DFT results

Formula; System; Method; Remark; Result
gaseous PdCp(OH)⁺; doublet, cation of: (cyclopentadienyl)(hydroxo)palladium; ωB97X-D3(BJ); -; zero-point energy 2.651 eV
gaseous Ru(CO)3(CNMe)⁺; doublet, cation of: tricarbonyl(methyl isocyanide)ruthenium; ωB97X-D3(BJ); -; zero-point energy 2.003 eV
gaseous MoF4⁺; doublet, cation of: molybdenum tetrafluoride; ωB97X-D3(BJ); -; "zero-point energy 0.257 eV; lowest harmonic wavenumber 131 cm-1; highest harmonic wavenumber 850 cm-1"
gaseous Sn(SiH3); name: (silyl)tin; ωB97X-D3(BJ); -; "zero-point energy 0.642 eV; lowest harmonic wavenumber 280 cm-1; highest harmonic wavenumber 2213 cm-1"
gaseous VO2Cl⁻; doublet, anion of: chlorodioxovanadium; ωB97X-D3(BJ); -; zero-point energy 0.184 eV
gaseous Pt(O2CH)2; name: bis(formato)platinum; ωB97X-D3(BJ); -; zero-point energy 1.350 eV
gaseous SiEt(NMe2)2⁺; singlet, cation of: bis(dimethylamido)(ethyl)silicon; ωB97X-D3(BJ); -; zero-point energy 6.419 eV
gaseous PbBr⁺; singlet, cation of: lead monobromide; ωB97X-D3(BJ); -; "zero-point energy 0.017 eV; harmonic wavenumber 279 cm-1"
gaseous SnCl4(NCMe)⁻; doublet, in loosely held pieces, anion of: (acetonitrile)tetrachlorotin; ωB97X-D3(BJ); -; zero-point energy 1.363 eV
gaseous Ti(OEt)3⁻; singlet, anion of: triethoxotitanium; ωB97X-D3(BJ); -; zero-point energy 5.677 eV
gaseous SnH2Et2; name: diethyldihydridotin; ωB97X-D3(BJ); -; zero-point energy 3.936 eV
gaseous NbF2Cl⁻; quartet, anion of: chlorodifluoroniobium; ωB97X-D3(BJ); a ground state's spin is unsure; zero-point energy 0.107 eV
gaseous Hf(MeCp); name: (methylcyclopentadienyl)hafnium; ωB97X-D3(BJ); -; zero-point energy 3.040 eV
gaseous MoMeF5; name: pentafluoro(methyl)molybdenum; ωB97X-D3(BJ); -; zero-point energy 1.359 eV
gaseous MoH2⁺; sextet, rearranged, cation of: molybdenum dihydride; ωB97X-D3(BJ); -; zero-point energy 0.363 eV
gaseous MoCl4Br; name: bromotetrachloromolybdenum; ωB97X-D3(BJ); -; "zero-point energy 0.179 eV; lowest harmonic wavenumber 16 cm-1; highest harmonic wavenumber 466 cm-1"
gaseous InBr3⁺; doublet, cation of: indium tribromide; ωB97X-D3(BJ); -; zero-point energy 0.062 eV
gaseous ZnCl(iPr-amd)⁺; doublet, cation of: chloro(N,N'-diisopropylacetamidinato)zinc; ωB97X-D3(BJ); -; zero-point energy 6.691 eV
gaseous WI5⁺; singlet, cation of: tungsten pentaiodide; ωB97X-D3(BJ); "a ground state's spin is unsure; the ion may have a lower form"; "zero-point energy 0.104 eV; lowest harmonic wavenumber 22 cm-1; highest harmonic wavenumber 266 cm-1"
gaseous Rh(allyl)3; name: tris(allyl)rhodium; ωB97X-D3(BJ); -; zero-point energy 5.886 eV
gaseous B(AsH3)⁻; triplet, in loosely held pieces, anion of: (arsine)boron; ωB97X-D3(BJ); -; "zero-point energy 0.547 eV; lowest harmonic wavenumber 182 cm-1; highest harmonic wavenumber 2209 cm-1"
gaseous P(CF3)2⁻; singlet, anion of: bis(trifluoromethyl)phosphorus; ωB97X-D3(BJ); -; zero-point energy 0.766 eV
gaseous TeOF3; name: trifluorooxotellurium; ωB97X-D3(BJ); -; "zero-point energy 0.232 eV; lowest harmonic wavenumber 134 cm-1; highest harmonic wavenumber 707 cm-1"
gaseous CaBr⁻; singlet, anion of: calcium monobromide; ωB97X-D3(BJ); -; "zero-point energy 0.016 eV; harmonic wavenumber 250 cm-1"
gaseous RuCp(CO)⁺; singlet, cation of: carbonyl(cyclopentadienyl)ruthenium; ωB97X-D3(BJ); -; zero-point energy 2.568 eV
gaseous GeF4(thf); name: tetrafluoro(tetrahydrofuran)germanium; ωB97X-D3(BJ); -; zero-point energy 3.556 eV
gaseous GaMe2(tBu)⁻; doublet, anion of: (tert-butyl)dimethylgallium; ωB97X-D3(BJ); the ion is at best metastable; zero-point energy 5.178 eV
gaseous AlMe(dmae)⁻; singlet, anion of: (2-dimethylaminoethoxo)(methyl)aluminium; ωB97X-D3(BJ); -; zero-point energy 4.889 eV
gaseous WF5(OiPr)⁺; doublet, cation of: pentafluoro(isopropoxo)tungsten; ωB97X-D3(BJ); the ion is at best metastable; zero-point energy 2.949 eV
gaseous PbH⁺; singlet, cation of: lead monohydride; ωB97X-D3(BJ); -; "zero-point energy 0.111 eV; harmonic wavenumber 1795 cm-1"
gaseous Cu(OH)(dmap); name: (1-dimethylamino-2-propoxo)(hydroxo)copper; ωB97X-D3(BJ); -; zero-point energy 5.091 eV
gaseous Hf(SiCl3)Cl3⁺; doublet, rearranged, cation of: trichloro(trichlorosilyl)hafnium; ωB97X-D3(BJ); -; "zero-point energy 0.272 eV; lowest harmonic wavenumber 13 cm-1; highest harmonic wavenumber 651 cm-1"